DFT results

r²SCAN gives neutral interstitial hydrogen in Ti2SeS in Imm2 (32-atom cell, from the pure elements) a formation enthalpy of -0.14 eV.
rVV10 gives a neutral tungsten antisite on the molybdenum site (site 2 of 3) in WMo3S4Te4 in P3m1 (36-atom cell, from the pure elements) a formation enthalpy of 0.20 eV.
PET-OMat-S (machine-learned potential) predicts that neutral interstitial hydrogen in C (carbon) in Fmmm (24-atom cell, from the pure elements) (remark: doubtful: it includes the strain energy of another functional's geometry) has a formation enthalpy of 1.14 eV.
MACE-MPA-0 (machine-learned potential) gives a neutral oxygen vacancy (site 8 of 10) in Ta3NbO10 in Pm (28-atom cell, from the pure elements) a formation enthalpy of 5.42 eV.